Simulation summary

| Crystal | System | Functional | Remark | Thermodynamic charge-state transition energy (+1/0) measured from the valence band top of amorphous In$_2$O$_3$ [eV] | Thermodynamic charge-state transition energy (0/-1) measured from the valence band top of amorphous In$_2$O$_3$ [eV] |
|---|---|---|---|---|---|
| an O vacancy with added N near the interface of amorphous HfO2 on amorphous In2O3 | 1.0 Å into the amorphous HfO2 from interface 1 | hybrid DFT (HSE06) | one site in one model; a metastable level; this method missed its lab check | 1.74 | 1.53 |